HSE12s run on CN2Nb2V (Pm), P_C (site 1 of 2), 1 out of 4 finished: density of states within about 0.4 eV of the Fermi level = 0.348 states/eV per atom
r2SCAN+SOC run on Mo12PtSi3 (Pmmm), V_Mo[0] (site 3 of 5), 32-atom supercell finished: density of states within about 0.4 eV of the Fermi level = 0.622 states/eV per atom
OFR2 run on PdRh2Sn (I4/mmm), V_Rh[0], 32-atom supercell finished: density of states within about 0.4 eV of the Fermi level = 1.056 states/eV per atom
r2SCAN run on S4Se2Ti3 (P3m1) finished: density of states within about 0.4 eV of the Fermi level = 0.227 states/eV per atom
LAK run on AuBiNi (F-43m), Au_Bi[0], 24-atom supercell finished: density of states within about 0.4 eV of the Fermi level = 0.570 states/eV per atom
OFR2 run on Ti4TaV3C4 (R3m), Mg substituting for Ti (site 2 of 2), 1 in 8 finished: density of states within about 0.4 eV of the Fermi level = 0.728 states/eV per atom
HSE06 run on Ba5F2N4Nb (Amm2), P_N (4-fold site), 1 out of 16 (remark: doubtful: the average over energy may be far from the value at the Fermi level itself, and can even change the other way) finished: density of states within about 0.4 eV of the Fermi level = 0.128 states/eV per atom
HSE06 run on AuCa2Sr (P4mm), Sr_Ca[0] (next to 4 Au, 8 Ca and 1 Sr), 32-atom supercell finished: density of states within about 0.4 eV of the Fermi level = 0.715 states/eV per atom